Sc2Se2O6ClF in Pm, no. 6; DFT-PBEsol; heat of formation: -2.11 eV per atom
barium copper hafnium selenide BaCu2HfSe4 in I222, no. 23; DFT-PBEsol (remark: without LO-TO splitting); highest optical phonon frequency at Γ: 279 cm⁻¹
magnesium cadmium oxide Mg2CdO3 in P-3m1, no. 164, (10-10) plane strained biaxially by +0.8%; DFT (LDA); atomic volume: 10.4 A^3/atom
Li-Mo-Os-Ga compound LiMoOsGa in F-43m, no. 216; PET-MAD-S 1.6 (machine-learned potential); compression modulus: 185 GPa
lanthanum platinum germanide LaPt2Ge2 in I4/mmm, no. 139, keeping the LaFe2Ge2 lattice; DFT (LDA); density of states within about 0.2 eV of the Fermi energy: 0.710 states/eV per atom
Ca-Ag-Au compound Ca8AgAu3 in P422, no. 89; DFT-r2SCAN (remark: without LO-TO splitting); highest optical phonon frequency at Γ: 190 cm⁻¹
Mo-Ni compound MoNi5 in P4/mmm, no. 123; PET-OMat-S (machine-learned potential); atomic volume: 11.6 A^3/atom
Rh-Sn compound Rh3Sn in P63/mmc, no. 194; WC; density of states within about 0.2 eV of the Fermi energy: 0.847 states/eV per atom
niobium vanadium molybdenum carbide Nb2VMoC4 in R3m, no. 160; DFT-r2SCAN; atomic volume: 10.5 A^3/atom
lead aluminum tantalum oxide Pb2AlTaO6 in R-3, no. 148; DFT-r2SCAN; hole effective mass (harmonic mean over directions): 0.464 m_e
V-Mo compound V6Mo in R-3, no. 148, (0001) plane strained biaxially by -1.5%; r2SCAN+rVV10; atomic volume: 13.4 A^3/atom
molybdenum tungsten nitride MoW2N6 in C222, no. 21, external pressure of 1 GPa; PET-OMat-S (machine-learned potential); atomic volume: 20.9 A^3/atom